Simulation summary

PBEsol predicts that MnPtPdSn (F-43m) (at 4 GPa) has a total magnetic moment per atom of 1.01 Bohr magnetons per atom.

PET-MAD-S 1.6+D3(BJ) (machine-learned potential) predicts that In2TeSe (P3m1, trigonal) (P3m1 order with 0% unlike pairs) has a mean atomic volume of 32.2 Å3/atom.